DFT results

| crystal | space group | case | functional | remark | result |
|---|---|---|---|---|---|
| heavily Te-doped GaAlAs2 (P-4m2) with 3.12% substitution on the As sublattice (6.8×10²⁰ cm⁻³) | - | neutral dopants arranged periodically in an ordered alloy, fixed undoped r2SCAN cell, without spin-orbit interaction | r2SCAN meta-GGA | not checked against measurements | doping-induced valence band edge shift (aligned at the host cores) -0.053 eV; retained spectral weight at the valence band maximum (VBM) 100 %; atom-projected weight of Te at the valence band edge EV 2.8 %; ΔEC on doping (host-core aligned) -0.044 eV; Bloch spectral weight of the CB edge 99 %; Te-projected weight of the conduction-band edge 1.4 % |
| cubic carbon | Fd-3m | substitutional W (WC), charge 0, spin 1, about Td symmetry, nucleus: C with 3 C at 1.50 Å and 1 W at 1.87 Å, 1.87 Å from the atom with the most spin, mean of 4 alike | r2SCAN on HSE06 geometries | in a test radical the isotropic part was over 25% off the all-electron value | isotropic ¹³C hyperfine coupling constant -12.7 MHz; ¹³C anisotropic hyperfine parameter b (A∥ = a + 2b) 0.38 MHz |
| monoclinic ZrO2 of space group P21/c doped with Y at a 6.25% cation-site fraction and H at a 3.12% anion-site fraction | - | zero pressure, one Zr30Y2O62H2 SQS | r2SCAN meta-GGA | not checked against measurements | shortest lattice parameter of the pseudocubic cell 5.175 Å; intermediate pseudocubic lattice constant 5.221 Å; longest cell edge in the pseudocubic setting 5.352 Å |
| Ga-Zn-O in the amorphous phase (Ga:Zn at. ratio 2:1) | - | Ga atom (bonded to 5 O; 3.78 Å from the defect) at an O vacancy with one H 3.5 Å away (charge -1; as H on metal; the missing O was bonded to 2 Ga and 1 Zn; the metals nearest to the vacant site are Ga at 1.3 Å, Ga at 1.8 Å, Zn at 2.1 Å, Ga at 3.2 Å and Ga at 3.5 Å) | HSE06 on r2SCAN geometries | such values missed their lab check; a learned potential made the glass; metals trap two of the electrons | ⁷¹Ga NMR quadrupolar coupling parameter C_Q 17.1 MHz |
| Cl_O defect in a-In-Ga-Zn-O with a cation ratio of In:Ga:Zn = 1:3:2 | - | on O site, pre-defect bond distances 1.89 Å to Ga and 1.99/1.99/2.00 Å to Zn | DD-PBE0 | a learned potential made the glass; not checked against measurements; one site in one model; may include the glass's own relaxation; includes a lasting rearrangement of the glass | Fermi level, counted upwards from the conduction band minimum, at which the ion takes two electrons and parts into a neutral O vacancy and a distant ion (charge +1) -0.08 eV |
| wurtzite AlN | P63mc | S on N's site next to Si on Al's site, charge 0, atom: Al with 3 N at 1.85 to 1.86 Å and 1 S at 2.24 Å, 2.2 Å from the defect | r2SCAN meta-GGA | - | Al Bader charge q (ground state) 2.38 e; Δq_Bader(Al) relative to the pristine bulk -0.02 e |
| antipolar orthorhombic (Pbca) Hf0.5Zr0.5O2 with La on 12.5% of the cation sites and compensating vacancies on 3.12% of the O sites | - | clamped to the polar phase's (111) plane at 0% biaxial strain, in its own lowest orientation, one quasi-random Hf14Zr14La4O62 cell | DFT-LDA | not checked against measurements | relative energy with respect to the ferroelectric Pca2_1 film -1.1 meV per formula unit |
| Ga-Zn-O in the amorphous phase (Ga:Zn at. ratio 1:2) | - | Zn atom (neighbours O at 1.92, 1.95 and 2.04 Å; nearest metal Zn at 2.66 Å; 1.81 Å from the defect) with the most spin in its sphere at an O vacancy holding one H (charge 0; as H on metal; the missing O was bonded to 4 Zn; nearest metals Zn at 1.5 Å, Zn at 1.6 Å, Zn at 1.8 Å, Zn at 2.4 Å and Zn at 3.5 Å) | HSE06 on r2SCAN geometries | not checked against measurements; a learned potential made the glass; the isotropic part lacks core polarization; this form is never the stable one in HSE06 | Fermi contact term a_iso for ⁶⁷Zn 380 MHz; zinc-67 principal hyperfine parameter A of smallest magnitude 366 MHz; principal value of A(⁶⁷Zn) with the second-largest magnitude 369 MHz; largest-magnitude principal value of the ⁶⁷Zn hyperfine tensor 405 MHz |